First-principles data

PBE gives the lithium potassium fluoride LiKF₂ [I4̄2d, #122] a volume per atom of 14.8 Å³ per atom.

PBE gives neutral interstitial phosphorus in In₃P₂As [I4̄m2, #119] (simulation box of 30 atoms) a total spin magnetic moment of the cell of 0.946 Bohr magnetons and a maximum local spin moment of 0.146 Bohr magnetons.

PBE gives a slab model of the (100) surface of rubidium gold sulfide RbAuS (slab thickness of about 10 Å) an IP of 4.14 eV.

LDA gives Na4MgCdCl8 [P2/m] a CBM effective mass of 0.44 m0.

PBEsol gives Cd₄Mg₃HgS₄Se₄ [P3m1, #156] a harmonic average of the effective mass of holes over crystal directions of 0.355 m0 and a mixing energy relative to CdMgSSe and CdHgSSe in the P3m1 structure of 1.167 meV/atom.

LDA+U gives N substituting for O (next to 3 Ga) in AlGaZnO4 [R3m] (6.25% N) a total spin magnetic moment of the cell of 1 Bohr magnetons and a maximum local spin moment of 0.498 Bohr magnetons.

PBE predicts that a neutral missing yttrium atom in lanthanum yttrium aluminum oxide LaYAl₂O₆ [R32, #155] (simulation box of 40 atoms) has a total spin magnetic moment of the cell of 2.984 Bohr magnetons and a maximum local spin moment of 0.251 Bohr magnetons.

LDA predicts that the (001) surface of Fe [Fm-3m] (13.6 Å film) (remark: doubtful) has an electronic density of states near the Fermi level (within about 0.2 eV) of 1.827 states/eV per atom.

PBE+D3(BJ) gives an ultrathin sheet of mercury tin selenide HgSnSe₃ [P3m1, #156] (3 ML) an average nearest-neighbour interatomic distance of 2.724 Å, a geometric thickness (center to center of the outermost atoms) of 25.06 Å and an average layer spacing d_avg of 9.254 Å.

Measurements on AlCl3 (C2/m) find a formation enthalpy of -705.5 kJ/mol (monoclinic, D0_15 type, 298 K). PBE+D3 predicts that AlCl3 [C2/m] (remark: doubtful: it includes the strain energy of another functional's geometry) has a formation energy per atom of -1.63 eV/atom.

WC gives a neutral missing arsenic atom (site 1 of 3) in In₃Ga₃PAs₅ [Pmm2, #25] (supercell size: 24 atoms, reference: pure elements) (remark: doubtful: it includes the strain energy of another functional's geometry) a defect formation energy of 2.38 eV.

PBEsol gives NaLiTaNbO₆ [R3, #146] (remark: doubtful) a CBM effective mass of 2.19 m0.

HSE06 predicts that the (112̄0) facet of zirconium beryllium silicide ZrBeSi [P6₃/mmc, #194] (thickness t = 3.7 Å) (remark: doubtful: the step to a band edge, which was taken from another method's bands, may not hold here) has a calculated bandgap of 0.00 eV.

As measured, SiO2 (phase not stated) has a mean surface energy of 0.2577 J/m² (powder, filler surface in air, sum of dispersion and polar components, gravimetric wetting measurement). PBE predicts that the (110) surface of β-cristobalite SiO2 [I-42d] (10.6 Å film) (remark: doubtful: it includes the strain energy of another functional's geometry) has a specific surface energy of 1.87 J m⁻².

PBE predicts that the (112̄0) facet of mercury zinc selenide HgZnSe₂ [P3m1, #156] (thickness t = 6.2 Å) has an electron affinity of 3.95 eV.

PET-OMat-S (machine-learned potential) gives Cu substituting for Ni in Co3NiSi8 [Pm-3m] (1 in 4) a ΔE_sub of 1.29 eV.